Simulation summary

When 2-atom silver nucleus on α-cristobalite SiO$_{2}$(101) bearing 4.9 single (non-geminal) silanols per nm² (lowest-lying isomer found, unreacted with the support) is calculated with rev-vdW-DF2 (remark: the same calculation in r2SCAN+rVV10 missed its lab check), the binding energy per atom against isolated adatoms (positive if bound) is 1.02 eV, the energy to detach one atom as an isolated adatom is 2.03 eV, the energy per atom relative to the bulk metal is 1.53 eV and the binding energy per atom against free atoms (positive if bound) is 1.24 eV.
When CHCHCHCH(ads) on Si-terminated TiSi$_{2}$(111), C54 phase is calculated with rev-vdW-DF2, the shortest bond from adsorbate C to surface Si is 1.86 Å, the shortest bond from adsorbate C to surface Ti is 2.36 Å, the C-H bond length within the adsorbate is 1.09 Å and the longest C-C bond length within the adsorbate is 1.43 Å.
We ran rev-vdW-DF2 on the splitting of cyclo[CH$_{2}$CH$_{2}$CH$_{2}$CH$_{2}$CH$_{2}$CH$_{2}$CH$_{2}$CH$_{2}$] into cyclo[CH$_{2}$CH$_{2}$CH$_{2}$CH$_{2}$CH$_{2}$CH$_{2}$CH$_{2}$CH] and atomic hydrogen on silicon-terminated PtSi(011) (all species adsorbed, axes b < a < c) (remark: this method missed its lab check) and found that its activation barrier from the adsorbed reactant is 1.19 eV and its energy of the transition state relative to the gas-phase reactant is 0.60 eV.
We ran LAK on tetragonal LaRuGe (space group P4/nmm) (r2SCAN-optimized geometry) and found that its product ρλ of resistivity and mean free path (constant mean free path, along a) is 17.9 ×10⁻¹⁶ Ω m², its product ρλ of resistivity and mean free path (constant mean free path, along c) is 13.6 ×10⁻¹⁶ Ω m² and its product ρλ of resistivity and mean free path (constant mean free path, from the conductivity's mean over directions) is 16.2 ×10⁻¹⁶ Ω m².
When the gas-phase dissociative electron attachment e⁻ + As(vinyl)2 → As(vinyl) + C2H3⁻ is calculated with r2SCAN-D4//ωB97X-D3(BJ) (remark: not checked against measurements), the thermochemical threshold energy at 0 K is 2.51 eV.
When Cd on In's site in ZnInGaO4 (space group R3m) is calculated with DD-RSH-CAM (remark: may be too shallow; this method missed its lab check on levels), the zero phonon line (electron capture at charge 0) is 2.62 eV, the relaxation energy (electron capture at charge 0) is 1.18 eV, the mean phonon energy (electron capture at charge 0) is 42 meV, the lower bound on the Huang Rhys factor (electron capture at charge 0) is 28.0, the classical barrier to nonradiative capture (electron capture at charge 0) is 0.44 eV and the emission peak if radiative (electron capture at charge 0) is 1.44 eV.
We ran r2SCAN-D4//rev-vdW-DF2 on solid Ca(C9H19N4)2 (C9H19N4 has SMILES CC(=CC(C)=NN(C)C)[N-]N(C)C) (molecular crystal, SG P21/c, 4 f.u./primitive cell) (remark: the same calculation in rev-vdW-DF2 missed its lab check on differences between like compounds) and found that its static sublimation energy (no vibrations) is 132.1 kJ/mol, its sublimation enthalpy at 298 K (estimated as the static energy minus 2RT) is 127.1 kJ/mol and its D4 dispersion part of the static sublimation energy is 91.0 kJ/mol.
We ran r2SCAN-D4/SMD//B3LYP-D4 on the scission of the B–O bond in the borosilicate glass model cluster B(OH)F-OSi(OH)$_{3}$ by aqueous OH⁻ (plus 3 explicit H2O, etchant conc. 1 M, proceeding associatively on a path other than the lowest found) (remark: this method missed its lab check) and found that its Gibbs energy barrier at 25 °C (largest rise from the reactants or any minimum reached first) is 68.3 kJ/mol.
When Si$_{0.5}$Ge$_{0.5}$(100)-(2×1), initially with one H on each dimer atom, in which 0.8 H per nm² have been swapped for I (1.23 nm² surface cell) is calculated with rev-vdW-DF2//r2SCAN+rVV10 (remark: one random arrangement of the alloy; r2SCAN+rVV10 missed its lab check on level shifts), the shift of the vacuum level from the unmodified surface (against the potential deep in the slab) is 0.28 eV.
We ran DLPNO-CCSD(T)/CBS//B3LYP-D4 plus ωB97M-V/SMD solvation on Si–O scission (cluster: Si(CH$_{3}$)(OH)$_{2}$-OH, model for: low-k SiCOH, etchant: aq. HF with H$_{3}$O⁺) (3 additional explicit water molecules, 1 M preassociated etchant, associative pathway) (remark: this method missed its lab check; in ωB97M-V/SMD it lies below a neighboring minimum, so is no barrier from that side) and found that its Gibbs energy of the second transition state relative to the separated reactants (Si-O breaks, 25 °C) is 17.5 kJ/mol.
When a shorted capacitor of wurtzite Al0.67Sc0.33N (0001) between N-ended TiN(111) electrodes (8 cation planes thick, ordered alloy with zigzag chains of the rarer cation, rock-salt TiN strained to fit the film, abrupt single-domain model) is calculated with PBEsol with a finer k-mesh on r2SCAN+rVV10 geometries (remark: the same calculation in r2SCAN+rVV10 missed its lab check; the electrode is strained by up to 5.6%; includes any change in the interface's bonding), the change in the electron barrier on polarization switching (pointing away from the electrode minus toward it) is -0.02 eV.
We ran r2SCAN+rVV10 on zinc blende AlN with Sc on 58.3% of the cation sites (stress-free, one quasi-random Sc28Al20N48 cell) and found that its volume per cation site is 25.22 Å³.